Computed values

formula  symmetry  system  method  result
LaZn3Si2  P6/mmm  -  r2SCAN  near-Fermi-level density of states (DOS, window half-width ≈ 0.4 eV) 0.435 states/eV per atom
In3Ga3Se2STe3  -  ultrathin sheet  PBEsol+D3(BJ)  calculated energy band gap 0.23 eV
In5Sb4Bi(100) surface  Imm2  7.0 Å thick film  PBEsol  valence band maximum below the vacuum level 4.51 eV
Cd5S2Se2Te  I-4m2  gallium on the cadmium site (GaCd) (next to 2 Se and 2 Te), 20% Ga doping  PBE  unit-cell edge length c 29.56 Å; average bond length at the dopant site (4 nearest neighbors) 2.671 Å; change in average atomic volume -1.308 %